Q: What does DFT (PBEsol) give for sulfur replacing nitrogen (S_N) (site 2 of 2) in wurtzite-derived ZnSiN2 (1 out of 16)?
A: The substitution energy is 3.6 eV.